Sr₃EuN₂Cl₂ (Cm) by r2SCAN+U, with Eu²⁺ and U = 5 eV → bottom of the unoccupied 4f states (r2SCAN+U) 10.7 eV, position of the highest occupied 4f level (r2SCAN+U) 0.5 eV
U4O7 (P-43m) by r2SCAN meta-GGA → density 10.83 g/cm^3, cohesive energy Ec 7.25 eV per atom, Fermi-level density of states 0.50 per eV per atom
LiNbI2Br4 (P1) by HSEsol → theoretical band gap 1.68 eV
CuInF₆ (P312) by r2SCAN meta-GGA → maximum on-site magnetic moment 1.24 μ_B, spontaneous magnetization 0.00 T, energy gain of the FM state over the most stable alternative spin configuration -5 meV per magnetic atom
NaBeH3 (Pm-3m) by r2SCAN meta-GGA → volume 7.3 Å³/atom
Hg₄B₆O₁₁ (C2) by r2SCAN+rVV10 → modulus of elasticity in shear 19.6 GPa, tensile modulus 50.7 GPa
boron oxide (R32) by HSE06 hybrid DFT → formation energy per atom -2.46 eV per atom; vs experimental value: B2O3 (hexagonal, P3121): formation enthalpy = -1273.5 kJ/mol (298 K)
KTi₂F₆ (Fm-3m) by r2SCAN+U → magnetization M 0.33 Bohr magnetons per atom
LaTiAsO6 (P312) by HSE06 hybrid DFT → theoretical lowest direct bandgap 4.47 eV
RbZn₄As₃ (P6₃/mmc) by r2SCAN+rVV10 → formation energy per atom -0.36 eV per atom
TlBi₃O₄I₂ (Amm2) by r2SCAN+rVV10 → formation energy per atom -1.15 eV per atom
LaN2 (P42/mnm) by GGA-PBE → density 5.88 g/cm^3, ΔE vs. competing phases -13 meV atom⁻¹, cohesive energy Ec 5.80 eV per atom, Fermi-level density of states 0.50 per eV per atom